We ran CCSD(T)//ωB97X-D3(BJ) on gaseous InMe2(OH) (name: hydroxodimethylindium) (remark: not checked against measurements) and found that its IP_vert is 9.68 eV, its IE_ad is 8.70 eV, its adiabatic electron affinity is 0.44 eV and its anion vertical detachment energy is 1.22 eV.

We ran harmonic transition-state theory on RPBE//rev-vdW-DF2 on CH3NCH(O)O(ads) → CH3N(ads) + HCOO(ads) on Cu(111) and found that its log10(k_f/s⁻¹) at 200 °C is 10.3, its log10(k_f/s⁻¹) at 300 °C is 10.8, its log10(k_f/s⁻¹) at 400 °C is 11.2 and its log10 of the reverse reaction rate per site in s⁻¹ at unit coverages and 300 °C is -3.6.

When an oxygen vacancy located in the (100) 180° domain wall of tetragonal BaTiO3 (strained to match SrTiO3 in a and b, defect carrying charge +2 at (0.5, 0, 0.5) in units of the non-polar parent's lattice vectors, sheet density of one defect per 65 Å² of wall) is calculated with r2SCAN on r2SCAN+rVV10 geometries (remark: not checked against measurements; uncorrected for its images' field, which can attract the wall), the E_b to the domain wall (positive if attractive) is 0.002 eV and the absolute energy difference between the two domains is 0.000 eV.

We ran scalar-relativistic PBE0 on a single gas-phase pair of neutral Li and Ne atoms (state: lowest found, energy reference: free atoms) (remark: not checked against measurements) and found that its pair potential V(r) at r = 0.25 Å is 483.3 eV, its pair potential V(r) at r = 0.3 Å is 326.1 eV, its pair potential V(r) at r = 0.35 Å is 232.6 eV, its pair potential V(r) at r = 0.4 Å is 174.7 eV, its pair potential V(r) at r = 0.45 Å is 137.3 eV and its pair potential V(r) at r = 0.5 Å is 111.0 eV.

We ran HSE06 on r2SCAN geometries on a Ga atom (neighbours O at 1.81, 1.84, 1.85 and 1.89 Å; nearest metal Ga at 3.08 Å; 4.64 Å from the defect) at an O vacancy (charge +1; the missing O was bonded to 3 Ga; nearest metals Ga at 2.0 Å, Ga at 2.0 Å, Ga at 2.4 Å, In at 3.4 Å and Ga at 3.7 Å) in amorphous InGaO_x (In/Ga = 1/1) (remark: not checked against measurements; a learned potential made the glass; it may ionize in a larger cell; this method's Ga and In couplings were 30 to 70% too small in two measured radicals; the isotropic part lacks core polarization; this form is never the stable one in HSE06) and found that its isotropic ⁶⁹Ga hyperfine interaction A_iso is 123 MHz, its ⁶⁹Ga principal HFCC (smallest in magnitude) is 119 MHz, its intermediate-magnitude principal value of the ⁶⁹Ga hyperfine tensor is 119 MHz and its ⁶⁹Ga hyperfine coupling A_zz (largest-magnitude principal value) is 130 MHz.

We ran PBE0-D3(BJ)/SMD//B3LYP-D4 on the reaction of the HF2⁻ anion with SiF3–GeH3 (model compound for SiGe) that cleaves the Si–Ge linkage in water (1 M etchant, 3 more waters treated explicitly, associative channel) (remark: this method missed its lab check) and found that its Gibbs free energy of the reactant complex relative to the separated reactants at 25 °C is 29.0 kJ/mol, its Gibbs free energy of the first transition state (Si-F bond formation) relative to the separated reactants at 25 °C is 31.0 kJ/mol, its relative Gibbs energy of intermediate 1 (adduct, 25 °C, separated reactants = 0) is -8.7 kJ/mol, its ΔG(TS2, Si–F formation + H transfer) vs. separated reactants at 25 °C is 14.0 kJ/mol, its ΔG of the second intermediate vs. separated reactants (adduct, 25 °C) is -1.7 kJ/mol and its TS3 free energy vs. free reactants (Si-Ge bond rupture, 25 °C) is 35.9 kJ/mol.

We ran DFT-r2SCAN on the As vacancy paired with H in an interstitial position in CuAu-I ordered InGaAs2 (In and Ga in alternate (001) planes (the real alloy is mostly random), charge +2, atom: As with 2 Ga at 2.49 Å and 2 In at 2.66 to 2.68 Å, 4.0 Å from the defect) and found that its QTAIM atomic charge of As in the ground state is -0.67 e and its shift in the QTAIM atomic charge of As from its value in the defect-free crystal is 0.02 e.

When an O atom (neighbours Ga at 1.85 Å (which has 5 O), Zn at 1.92 Å (4 O), Zn at 1.94 Å (4 O)) in amorphous InGaZnO_x (In/Ga/Zn molar ratio 1/3/2) (quenched, defect-free, sample ID 3, 1 eV broadening applied, energy calibrant: measured ZnO peak) is calculated with LAK with a full core hole on r2SCAN geometries (remark: such values missed their lab check; a learned potential made the glass), the O K-edge XANES onset energy at σ = 0.25 Mb is 532.10 eV, the centre of gravity of the oxygen K-edge X-ray absorption spectrum over 528–548 eV is 538.67 eV, the position of the 1st of 3 absorption peaks at the O K edge is 534.8 eV, the energy position of oxygen K-edge XANES peak 2 of 3 is 540.3 eV and the E_peak (O K-edge absorption, peak 3 of 3) is 543.6 eV.